Formula & System & Functional & Remark & Vacuum work function [eV] \\
\hline
ReSTe & freestanding sheet & vdW-DF-cx & doubtful & 3.9 \\
TiSe$_{2}$ & freestanding sheet, constrained to the GeSe$_{2}$ lattice & DFT (PBEsol) & - & 5.4 \\
Si & sheet & DFT (r2SCAN) & - & 4.7 \\
ReMoS$_{4}$ & freestanding sheet, +2% equibiaxial in-plane strain & WC & - & 4.5 \\
Nb$_{2}$Te$_{3}$Se & freestanding sheet & DFT (r2SCAN) & doubtful & 4.8 \\
NbOSe & freestanding sheet & DFT (PBEsol) & doubtful & 5.3 \\
TiZrSe$_{3}$Te & freestanding sheet & DFT (PBEsol) & doubtful & 5.1 \\
GeSc2SeTe3 & sheet & DFT (PBEsol) & doubtful & 5.2 \\